DFT results

At the GGA-PBE level, the (100) face of tetragonal GaNO4 (I-4) (9.1 Å thick film) shows an electron affinity of 4.27 eV.